Simulation summary

| formula | space group | case | functional | remark | result |
|---|---|---|---|---|---|
| polar orthorhombic (Pca21) ZrO2 with Gd on 6.25% of the cation sites and compensating vacancies on 1.56% of the O sites | - | (001) film at +1% biaxial strain, one quasi-random Zr30Gd2O63 cell, uniform polarization reversal through the tetragonal structure | PBEsol | not checked against measurements | switching barrier Eb 27.6 meV per formula unit; E_reversed − E_initial (dopants fixed in place) 13.3 meV per formula unit; Ps = ΔP/2 along the c axis 45.8 μC cm⁻² |
| gaseous Nb(OH)3 | - | name: trihydroxoniobium | ωB97M-V//ωB97X-D3(BJ) | a ground state's spin is unsure | electronic energy of the triplet state with respect to the singlet state 0.15 eV |
| Zn vacancy with 2 added H near the amorphous HfO2/amorphous InGaZn4O7 interface | - | z = 2.2 Å into amorphous InGaZn4O7, with z = 0 at interface 1 | HSE06 | one site in one model | net spin moment, q = 0 0.00 μB |
| heavily aluminum-doped 3C-SiC (F-43m, doping concentration 3.0×10²¹ cm⁻³, 6.25% Si-site substitution) | - | periodically repeated neutral dopants, lattice constants fixed at the undoped r2SCAN values, no SOC | r2SCAN | not checked against measurements | VBM position above EF 0.214 eV; conduction band edge energy measured from the Fermi level 1.934 eV |
| the reaction RuCl4(g) + 4/3 SiH3CH3(g) → Ru(s) + 4/3 SiCl3CH3(g) + 2 H2(g) | - | - | RPBE//rev-vdW-DF2 | this method missed its lab check, putting depositions too far uphill | ZPE-uncorrected reaction energy (electronic energies only) -4.77 eV; ΔG_rxn (200 °C, each gas at 1 bar) -5.11 eV; ΔG_rxn (300 °C, each gas at 1 bar) -5.17 eV; ΔG_rxn (400 °C, each gas at 1 bar) -5.24 eV |
| AlLi2Pd | F-43m, no. 216 | (111) surface orientation, [10-1] transport direction, no grain boundaries, purely diffuse surface scattering | r2SCAN + a Boltzmann size-effect model | not checked against measurements; its bulk resistivity comes from a calculation that missed its lab check | ρ_film (5 nm, 295 K) 15.3 μΩ·cm; ρ_film (10 nm, 295 K) 11.4 μΩ·cm; ρ_film (20 nm, 295 K) 9.34 μΩ·cm |
| BH3* + Cl* → BH2* + HCl* on Mo(110) predosed to 5.3 Cl per nm² | - | A = 1.12 nm² | harmonic transition-state theory on r2SCAN+rVV10//rev-vdW-DF2 | the same calculation in rev-vdW-DF2 missed its lab check on clean surfaces' barriers; the layer rearranges into a higher form than its reference, and a lower one may exist | log10(kf/s⁻¹) at 200 °C, per site at unit coverages -7.6; log10(kf/s⁻¹) at 300 °C, per site at unit coverages -3.7; log10(kf/s⁻¹) at 400 °C, per site at unit coverages -1.0 |
| the gas-phase dissociative ionization e⁻ + CF3 → CF2 + F⁺ + 2 e⁻ | - | - | CCSD(T)//ωB97X-D3(BJ) | not checked against measurements | thermochemical threshold at 0 K 20.87 eV |
| gaseous SnF4(C2H4) | - | name: (ethylene)tetrafluorotin | B2GP-PLYP-D3(BJ)//ωB97X-D3(BJ) | not checked against measurements | IE_v 11.89 eV; adiabatic ionization energy (AIE) with the cation as a loose complex of fragments 10.24 eV; EA_v 0.95 eV; adiabatic EA 2.18 eV; vertical photodetachment energy of the anion 3.74 eV |
| one Pd atom on free-standing monolayer 1H-MoS2 with one Mo vacancy | - | - | HSE06+rVV10 on r2SCAN+rVV10 geometries | not checked against measurements; a trap on the path costs more to leave; leaving the opening costs more; this method shows no barrier at that structure | ΔE‡ for passage through the sheet, relative to the landing site -0.01 eV |
| InP (F-43m) with Se on 3.12% of the P sites (6.1×10²⁰ cm⁻³) | - | periodic array of neutral dopants, at the undoped r2SCAN+rVV10 lattice, no spin-orbit coupling | r2SCAN | the same calculation in HSE06 missed its lab check | computed band gap change of the undoped host at the same electron concentration in a jellium background -0.010 eV |
| bare tungsten(110) | - | reaction WCl5 → WCl5* (between the inhibitors) at a full inhibitor layer of butanethiol (bound by BuSH → C4H9* + S* + ½ H2; 2.7 per nm²), surface cell area 1.48 nm², p = 10 Pa | transition-state theory on rev-vdW-DF2//r2SCAN+rVV10 | not checked against measurements; from a constrained structure, not a true saddle; the adsorbed precursor is ionized, so this holds only at about one per cell; the inhibitors move aside, over an unknown barrier; the product can fall back, so it assumes a further step that takes 1 s; the top may be a constrained point on the way into the layer; with estimated vibrations | base-10 logarithm of the per-site net rate in s⁻¹ at 250 °C, assuming no competing reactions 4.1; base-10 logarithm of the per-site net rate in s⁻¹ at 400 °C, assuming no competing reactions 2.0; base-10 logarithm of the per-site net rate in s⁻¹ at 550 °C, assuming no competing reactions -0.8 |